Simulation summary

Within LDA, Mg2Pt9Ir (P4/mmm) (remark: doubtful) is found to have a net magnetization of 0.00 Bohr magnetons per atom.
MnNi$_2$Sb (Pm-3m, No. 221) (-2.4% biaxial strain in the (001) plane) was studied in GGA-PBEsol, where its net magnetization equals 1.05 Bohr magnetons per atom. Experiment gives unstrained MnNi2Sb (L2_1, Fm-3m) a saturation moment per atom of 0.88 μB.
MnGeSe$_4$ (P2/m, No. 10) (spins alternating (100) planes) was studied in LDA, where its net magnetization equals 0.00 Bohr magnetons per atom.
Co5CuAl4 (P4/mmm) (on the lattice of Ir5CuAl4) was studied in GGA-PBEsol, where its net magnetization equals 0.12 Bohr magnetons per atom.